* a free-standing (010) film of 6 cation layers cut from polar orthorhombic (Pca21) Hf0.5Zr0.5O2, polar axis c, Hf and Zr in alternate planes, with 1 NH3 taken up on each face per 27 Å² cell: r2SCAN on r2SCAN+rVV10 geometries (remark: not checked against measurements) surface energy per unit area (mean of both faces, relative to the crystal and free NH3 at 0 K) 1.04 J/m^2, E_rel w.r.t. monoclinic P21/c bulk and NH3(g) at 0 K 342.7 meV per cation, relative energy of the parent bulk polymorph, referenced to bulk monoclinic P21/c 54.6 meV per cation, ΔE per adsorbed NH3 with respect to the clean film (negative when adsorption is favored) -1.523 eV